compound; symmetry; case; method; remark; result
hydroxylated monoclinic ZrO2(-111) surface bearing 4.5 bridging OH per nm²; -; reaction O-H* + HfCp(NMe2)3 → O-Hf(C5H5)(NMe2)2* + HNMe2 (first ligand exchange), simulation box cross-sectional area: 1.33 nm2; HSE06-D3(BJ)//r2SCAN+rVV10; r2SCAN+rVV10 missed its lab check on barriers; "barrier height ΔE‡ referenced to the adsorbed reactant state 0.31 eV; ΔE‡ relative to separated reactants -1.42 eV; ΔE‡_rev (adsorbed products → TS) 1.18 eV; effective activation barrier E_eff (maximum height of any state above any preceding state, desorption included) 0.31 eV"
gas-phase protolysis Cu(P(CH3)3)Cp + CH3OH → Cu(P(CH3)3)(CH3O) + CpH; -; -; ωB97M-V//ωB97X-D3(BJ); -; "ratio of the Eckart tunneling-corrected to the uncorrected rate constant for the highest TS at 100 °C 1; ratio of the Eckart tunneling-corrected to the uncorrected rate constant for the highest TS at 200 °C 1; ratio of the Eckart tunneling-corrected to the uncorrected rate constant for the highest TS at 300 °C 1; ratio of the Eckart tunneling-corrected to the uncorrected rate constant for the highest TS at 400 °C 1"
a 4-atom W cluster on bare RuAl(110); -; unreacted with the surface; GGA-PBEsol; the same calculation in r2SCAN+rVV10 missed its lab check; E_upright/heaped − E_flat 1.20 eV
OH-terminated α-cristobalite SiO2(101) (4.9 single silanols/nm²); -; "etch step (*O)2SiF2 + HF(g) + NH3(g) → (*O)SiF3 + *OH + NH3(g) (HF breaking the Si-O back bond, with NH3 as the proton's relay; once the site has reacted with 1 HF), periodic surface cell, 1.63 nm² in area"; transition-state theory on HSE06-D3(BJ)//r2SCAN+rVV10; "r2SCAN+rVV10 missed its lab check on barriers; a higher saddle may lie on the way; the products lie above the transition state"; "log10 of the unimolecular rate constant in s⁻¹ at 25 °C, adsorbed state to transition state 2.7; log10 of the unimolecular rate constant in s⁻¹ at 250 °C, adsorbed state to transition state 7.2; log10 of the unimolecular rate constant in s⁻¹ at 600 °C, adsorbed state to transition state 9.6"
Zr/1T-HfS2 monolayer (single adatom); -; -; transition-state theory on PBEsol with r2SCAN+rVV10's prefactor; the same calculation in r2SCAN+rVV10 missed its lab check on barriers; "Γ_hop per path in the easiest direction at 25 °C 2.7e-06 s⁻¹; Γ_hop per path in the easiest direction at 100 °C 0.012 s⁻¹; Γ_hop per path in the easiest direction at 250 °C 180 s⁻¹; Γ_hop per path in the easiest direction at 400 °C 37000 s⁻¹"
rutile-structured TiO2 with 2 lanthanum substituted for titanium and 1 missing oxygen atom per 8 formula units; -; most stable arrangement found, (001)-oriented film, +2% in-plane biaxial strain, P1 symmetry, axes of the ideal rutile cell, a ≤ b; r2SCAN+rVV10; "this method missed its lab check; the rutile cell is partly reconstructed; r2SCAN+rVV10 missed a lab check of how strain shifts anatase's soft mode; undoped rutile TiO2 comes out much too soft"; soft-mode frequency (E ∥ a) 171 cm^-1
corundum (alumina); -; Mo_Al center, charge -1, spin 1, about C3 symmetry, nucleus: O with 3 Al at 1.80 to 2.00 Å and 1 Mo at 2.12 Å, 2.12 Å from the atom with the most spin, mean of 3 alike; HSE; -; "¹⁷O principal hyperfine coupling constant (smallest in magnitude) 1.86 MHz; intermediate-magnitude principal value of the ¹⁷O hyperfine tensor -2.15 MHz; principal component of A(¹⁷O) with the largest absolute value 4.11 MHz; core-polarization contribution to the ¹⁷O isotropic hyperfine coupling constant 1.00 MHz"
bare Cu(111) surface; -; "N atom (bonded to 2 C and Hf; N-C 1.45 Å, N-Hf 2.04 Å) of intact adsorbed Hf(NEtMe)4, θ = 0.67 nm⁻²"; r2SCAN on r2SCAN+rVV10 geometries; -; "ground-state partial charge on N from Bader analysis -1.27 e; Bader charge of N with the core hole (hole charge included) -1.20 e; core-hole-induced increase in the adsorbate's Bader electron count (overestimates CT) 0.47"
corundum-type gallium oxide; -; C_O center, q = -1, S = 1/2, n_def = 1 × 10²⁰ cm⁻³, no scattering by free electrons or holes; r2SCAN + T-matrix and Boltzmann transport; "this method missed its lab check on dopants that give free carriers; the defect's scattering is probably a little low; leaves out scattering by the defect's spin or reorientation; the change in the bonds probably reaches beyond the atoms calculated"; "avg. phonon-defect relaxation rate 1/τ_def (f = 1.5 THz) 0.50 ns⁻¹; avg. phonon-defect relaxation rate 1/τ_def (f = 2 THz) 1.8 ns⁻¹; avg. phonon-defect relaxation rate 1/τ_def (f = 3 THz) 30 ns⁻¹; avg. phonon-defect relaxation rate 1/τ_def (f = 4 THz) 61 ns⁻¹; avg. phonon-defect relaxation rate 1/τ_def (f = 6 THz) 32 ns⁻¹; avg. phonon-defect relaxation rate 1/τ_def (f = 8 THz) 77 ns⁻¹"
Nb (niobium); Im-3m; (110)[1-10] shear loading, all other σij = 0; r²SCAN; past the first instability in r2SCAN; "true shear stress τ at γ = 7% 3.32 GPa; true shear stress τ at γ = 10.5% 5.16 GPa; true shear stress τ at γ = 14% 7.12 GPa; true shear stress τ at γ = 17.5% 8.59 GPa; true shear stress τ at γ = 19.2% 9.04 GPa; true shear stress τ at γ = 21% 9.15 GPa"
initially bare GaAs(110), after adsorbing 4.4 HBr per nm²; -; removal of one surface atom as AsBr3(g), 1.35 nm² cell; RPBE//r2SCAN+rVV10; "not checked against measurements; an upper bound"; energy required for removal at the least strongly held site found, any ligands being taken from the surface 3.33 eV
a-GaZnO (Ga:Zn = 2:1); -; "Zn atom (bonded to 4 O; 3.27 Å from the defect) at an O vacancy (charge 0; the missing O was bonded to 2 Ga and 1 Zn; nearest metals Ga at 1.5 Å, Ga at 1.6 Å, Zn at 3.3 Å, Ga at 3.3 Å and Ga at 3.5 Å)"; LAK on r2SCAN geometries; "such values missed their lab check; a learned potential made the glass"; ⁶⁷Zn quadrupole coupling constant (C_Q) 19.3 MHz
N on O's site with added H near the interface of amorphous HfO2 on amorphous In2O3; -; 2.3 Å into the amorphous In2O3 from interface 1; TASK; "one site in one model; shallow levels aren't counted; the passivant doesn't stay bonded at the defect; includes a wider rearrangement of the stack; a more oxidized form may be more stable; its depth differs with its charge"; "stable charge state at the VBM of amorphous In2O3 6 e; stable charge state at the CBM of amorphous In2O3 0.00 e"
the aqueous cleavage of the Si-O bond of Si(OSiH3)3-OH (a cluster model of SiO2) by water (helped by acetic acid); -; 3 further explicit waters, etchant at 1 mol/L, an alternative to the lowest path found, associative path; ωB97M-V/C-PCM//B3LYP-D4; this method missed its lab check; Gibbs free energy barrier at 25 °C (largest rise from the reactants or any preceding minimum) 82.4 kJ/mol
reaction Ni(CH2CHCH2)(Cp)* → Ni(CH2CHCH)(Cp)* + H* on Ni/Si-terminated NiSi(111) precovered with 4.3 I per nm²; -; slab area 1.16 × 10⁻¹⁴ cm² per cell; r2SCAN+rVV10//rev-vdW-DF2; "the same calculation in rev-vdW-DF2 missed its lab check on clean surfaces' barriers; the layer rearranges into a higher form than its reference, and a lower one may exist"; activation barrier relative to the adsorbed reactant 1.11 eV
BAs (boron arsenide); F-43m; Li_i at the 30° As-core Shockley partial, Burgers vector 1/6⟨112⟩, line along ⟨110⟩, glide plane (111), core structure: glide set, with its core atoms paired along the line, one defect per 13.5 Å of line; HSE06 on r2SCAN geometries; "not checked against measurements; includes the potential of a charged line, which depends on the cell"; charge transition level ε(+1/-1) at the dislocation core, relative to the bulk VBM 0.53 eV